Computed values

At the PBEsol level, MgGeTeO$_{6}$ [P312] (remark: doubtful) shows a hole mass (harmonic mean over directions) of 2.949 m_e.
At the HSE06 level, In$_{2}$GeS [I-42d] (remark: doubtful) shows a hole mass (harmonic mean over directions) of 0.146 m_e.
According to PBEsol, ordered ZnTe$_{0.25}$S$_{0.75}$ [P6$_{3}$mc] has a hole mass (harmonic mean over directions) of 0.354 m_e, a shear modulus (Hill average) of 30.26 GPa, a Young's modulus (Hill average) of 79.19 GPa, an elastic constant C11 of 110.1 GPa, an elastic constant C12 of 51.33 GPa and an elastic constant C13 of 40.97 GPa.
At the mBJ level, GeHfO4 [Cmmm] shows a hole mass (harmonic mean over directions) of 2.005 m_e.
At the PBEsol level, ordered Mg$_{0.5}$Cd$_{0.5}$GeAs$_{2}$ [I-4] (remark: doubtful: the gap is so narrow that the bands may be inverted) shows a hole mass (harmonic mean over directions) of 0.063 m_e.
According to r2SCAN+rVV10, Y$_{2}$Ga$_{2}$AlN$_{5}$ [R-3m] has a hole mass (harmonic mean over directions) of 0.503 m_e.
According to mBJ, RbInS2 [I-4m2] has a hole mass (harmonic mean over directions) of 1.657 m_e.
At the PBEsol level, BAl$_{4}$As$_{4}$Sb [Imm2] (remark: doubtful) shows a hole mass (harmonic mean over directions) of 0.354 m_e.
At the PBEsol level, LaAsO$_{3}$ [R3m] (remark: doubtful) shows a hole mass (harmonic mean over directions) of 3.511 m_e.
At the rev-vdW-DF2 level, RbCdAsBr$_{3}$Cl$_{3}$ [P1] (remark: doubtful) shows a hole mass (harmonic mean over directions) of 3.931 m_e.
According to HSE06+D3(BJ), InS$_{3}$ [P1] has a hole mass (harmonic mean over directions) of 1.679 m_e, a shear modulus (Hill average) of 9.50 GPa, a Young's modulus (Hill average) of 24.99 GPa, a highest zone-centre vibration of the computed cell of 486.5 cm⁻¹ and a Poisson's ratio (Hill average) of 0.315.
At the HSE06 level, MnPtO3 [R-3] (remark: doubtful) shows a hole mass (harmonic mean over directions) of 2.024 m_e.
According to PBEsol+D3(BJ), CdInAlSe$_{3}$Te [P1] has a hole mass (harmonic mean over directions) of 0.282 m_e.
According to EV93, K3RbPd2H4 [Amm2] has a hole mass (harmonic mean over directions) of 1.378 m_e.
At the OFR2 level, TiSi3C4 [R3m] shows a hole mass (harmonic mean over directions) of 0.701 m_e.
At the r²SCAN level, NaAcTe$_{2}$ [P6$_{3}$/mmc] shows a hole mass (harmonic mean over directions) of 0.577 m_e.
According to rVV10, LuScS2BrCl [Pmm2] (remark: doubtful) has a hole mass (harmonic mean over directions) of 0.622 m_e.
According to BEEF-vdW, YCuSnSe3 [Ama2] has a hole mass (harmonic mean over directions) of 0.860 m_e.
According to WC, Rb2H2S [C2/c] (remark: doubtful) has a hole mass (harmonic mean over directions) of 2.902 m_e.
According to HLE16, half-Heusler VCoGe has a hole mass (harmonic mean over directions) of 0.621 m_e.
According to LDA, Ba$_{2}$RhVO$_{6}$ [Fm-3m] (remark: doubtful) has a hole mass (harmonic mean over directions) of 2.050 m_e.
According to r²SCAN, NaScSeTe [R3m] (remark: doubtful: two programs disagree under PBEsol) has a hole mass (harmonic mean over directions) of 0.352 m_e.
At the r²SCAN level, Mg5STe4 [Imm2] shows a hole mass (harmonic mean over directions) of 0.621 m_e.
At the mTASK level, K$_{6}$F$_{4}$BrCl [C2/m] (remark: doubtful) shows a hole mass (harmonic mean over directions) of 2.570 m_e.
According to r²SCAN, Tl$_{3}$SO$_{4}$F [P-43m] has a hole mass (harmonic mean over directions) of 0.979 m_e.
At the PBEsol level, RbInAsH [P3m1] (remark: doubtful) shows a hole mass (harmonic mean over directions) of 0.203 m_e.
At the MN12-L level, CsPdO$_{6}$Br [P312] (remark: doubtful) shows a hole mass (harmonic mean over directions) of 3.995 m_e.
According to SCAN+rVV10, Na$_{2}$BaP$_{2}$ [I4/mmm] has a hole mass (harmonic mean over directions) of 0.512 m_e.
According to HISS+SOC, ordered CuInS$_{0.5}$Te$_{1.5}$ [C2] has a hole mass (harmonic mean over directions) of 0.224 m_e.
According to revTPSS, Si$_{3}$Ge$_{2}$Sn [Imm2] (remark: doubtful: the gap is so narrow that the bands may be inverted) has a hole mass (harmonic mean over directions) of 0.135 m_e.
At the r2SCAN+D4 level, ordered CsLi$_{2}$As$_{0.5}$Sb$_{0.5}$ [Pmm2] (remark: doubtful) shows a hole mass (harmonic mean over directions) of 0.418 m_e.
At the r²SCAN level, YScO$_{2}$S [P4mm] (remark: doubtful) shows a hole mass (harmonic mean over directions) of 0.936 m_e.